## ScY₃O₆ (space group Cmc2₁), point defect N_O, Wyckoff position 4a at (0, 0.48, 0.83), chemical potentials most favourable to the defect
r2SCAN with HSE06 band edges results
formation energy with Fermi level in mid gap: 1.27 eV

## Sc₆BiS₄ (space group Cmcm)
DFT-r2SCAN results
states at Fermi level with spin-orbit coupling: 0.52 per eV per atom

## CdSbP (space group C2), point defect V_P
DFT-HSE06 results
transition level above valence band (+1/0): 0.71 eV
transition level below conduction band (+1/0): 0.00 eV

## V₂Te₂O₉ (space group P2₁/c), point defect Si_V, reduced coordinates (0.29, 0.54, 0.26), position 4e
DFT-HSE06 results
transition level above valence band (0/-1): 0.97 eV
transition level below conduction band (0/-1): 2.26 eV

## MgCa₂Li₄Si₂N₆ (space group C2/m), (111̄) surface, outermost layer Li, subsurface LiCaN
DFT-r2SCAN results
surface energy: 1.16 J/m²

## M-type TaHoO₄, hole trapped by its own lattice distortion
DFT-r2SCAN results
trapping energy: 0.45 eV
level above valence band: 1.50 eV
distortion energy: 1.05 eV
hopping barrier: 0.18 eV

## La₂NBr₂F (space group Ibam), point defect Br_N
r2SCAN with HSE06 band edges results
remark: further charges may be stable
unpaired electrons (charge +2): 0.00
unpaired electrons (charge +1): 1

## Nb₂ZrZnO₈ (space group P2), point defect Li_Zn, growth conditions giving the lowest defect formation energy
r2SCAN with HSE06 band edges results
formation energy with Fermi level in mid gap: 0.34 eV

## monoclinic HfO2 (space group P21/c), Ca on Hf's site next to Ti on Hf's site
DFT-HSE06 results
remark: the host may rearrange around Ca_Hf–Ti_Hf(0)
metastable transition level above valence band (0/-1): 1.50 eV
metastable transition level below conduction band (0/-1): 4.19 eV

## CaSrSiO₄ (space group P2₁/m), (001) surface, outermost layer Sr, subsurface O
DFT-r2SCAN results
surface energy: 0.86 J/m²

## Fe₂CsSe₃ (space group Cmcm), (130) surface, outermost layer Se, subsurface Se
r2SCAN+rVV10 results
filled surface states above valence top: 0.38 eV
tensile surface stress averaged over directions: 0.0 N/m

## zinc-blende BAs, interstitial Ru diffusion, q=0, unpaired electrons: 2
DFT-HSE06 results
migration barrier (in all three dimensions): 2.14 eV

## 2H-WSe₂, point defect La_W
DD-RSH-CAM results
remark: further charges may be stable
zero phonon line (electron capture at charge 0): 1.06 eV
relaxation energy (electron capture at charge 0): 0.11 eV
mean phonon energy (electron capture at charge 0): 19 meV
lower bound on the Huang Rhys factor (electron capture at charge 0): 6.0
classical barrier to nonradiative capture (electron capture at charge 0): 1.98 eV
emission peak if radiative (electron capture at charge 0): 0.95 eV

## YbSe₂ (space group P4/nmm), (100) surface, outermost layer YbSe₂, subsurface YbSe₂
DFT-r2SCAN results
tensile surface stress averaged over directions: 0.7 N/m

## As₂Te₃O₁₁ (space group P1̄), (010) surface, outermost layer O (out of AsTeO), subsurface O, O, AsTe (out of AsTeO) and O, from the bulk band edges
DFT-HSE06 results
electron affinity: 3.45 eV

## InPd₂Sc₂ (space group P4/mbm), (100) surface, outermost layer a half-occupied layer of In, subsurface Pd
DFT-r2SCAN results
tensile surface stress averaged over directions: 1.3 N/m

## double perovskite WMgSr₂O₆ (space group I4/m), (001) surface, outermost layer Sr₂O₂, subsurface MgWO₄, from the bulk band edges
DFT-r2SCAN results
electron affinity: 1.32 eV

## Heusler TiCo₂Ge, (110) surface, outermost layer TiCo2Ge, subsurface TiCo2Ge
DFT-r2SCAN results
work function: 4.38 eV

## InCrF6 (space group R-3), (11-20) surface, ending in F over F and F, from the bulk band edges
DFT-HSE06 results
ionization potential: 10.39 eV

## Ac₂GeAt₂ (space group R3̄m)
r2SCAN+rVV10 results
exfoliation energy: 13.1 meV/Å²
exfoliation energy: 50 meV/atom
layer ionisation energy: 4.83 eV
layer electron affinity: 4.14 eV

## BaP10 (space group Cmc21), interstitial H, in the growth that favours it most
r2SCAN with HSE06 band edges results
formation energy with Fermi level at valence band top (charge +1): -0.20 eV
formation energy with Fermi level at valence band top (charge -1): 3.02 eV

## P2S7 (space group P21/c), interstitial H
r2SCAN+rVV10 with HSE06 band edges results
zero phonon line (hole capture at charge 0): 1.77 eV
relaxation energy (hole capture at charge 0): 1.09 eV
mean phonon energy (hole capture at charge 0): 25 meV
lower bound on the Huang Rhys factor (hole capture at charge 0): 43.4
classical barrier to nonradiative capture (hole capture at charge 0): 0.11 eV
emission peak if radiative (hole capture at charge 0): 0.68 eV

## Ba3InN (space group P-1)
r2SCAN+rVV10 results
volume: 37.9 Å³ per atom

## GaNdBaO₄ (space group P2₁2₁2₁), point defect N_O, 4a site at (0.16, 0.75, 0.47)
DD-RSH-CAM results
remark: 4f levels left out
transition level above valence band (+3/+2): 1.72 eV
transition level below conduction band (+3/+2): 5.02 eV
transition level above valence band (0/-1): 3.24 eV
transition level below conduction band (0/-1): 3.51 eV

## anatase TiO₂, interstitial F diffusion, q=+1
CCSD(T) embedded in RPA+ results
remark: At the highest saddle the closed shell isn't the lowest electronic state; In earlier runs, with structures that HSE06 relaxed itself, its barrier was 3.18 eV, so r2SCAN's may not suit this or the later methods; A doubles amplitude reaches 0.26, so one determinant may be a poor start; this method missed its lab check
migration barrier (within the (0 0 1) plane): 2.74 eV

## GeSe1.25S0.75 (space group I-42d), random alloy
r2SCAN+rVV10 results
mixing energy: 5.3 meV/atom
interaction parameter: 0.034 eV per shared site
density: 4.21 g/cm³
volume above Vegard's law: 0.5 %

## CuBi₂CsCl₈ (space group P1̄)
r2SCAN+rVV10 results
energy above hull: 86 meV/atom
cohesive energy: 2.98 eV/atom
density: 4.06 g/cm³
formation energy with spin-orbit coupling: -1.205 eV/atom

## CuInSiTe4 (space group I-4), (110) surface, ending in CuInTe2 over Te, from the bulk band edges
DFT-HSE06 results
electron affinity: 4.14 eV

## zircon-type HfSiO₄, interstitial Cl diffusion, q=-1
DFT-HSE06 results
remark: In r2SCAN a form with the displaced host atom further from the guest, or the host further rearranged, lies up to 0.6 eV below the lowest compact form; this method missed its lab check
migration barrier (along [0 0 1]): 0.08 eV

## Pb₂As₃O₆Br (space group P2₁/m), (102) surface, outermost layer Pb, subsurface O, from the bulk band edges
DFT-r2SCAN results
electron affinity: 1.97 eV

## Mg5CrRh6 (space group Immm), (101) surface, ending in half a plane of Rh over 2 Mg, 2 Rh and MgCr
DFT-r2SCAN results
tensile surface stress averaged over directions: 1.3 N/m

## U2Ir2Sn (space group P4/mbm), (201) surface, ending in Ir over U
DFT-r2SCAN results
moment within spheres of topmost atoms (U): 2.20 μB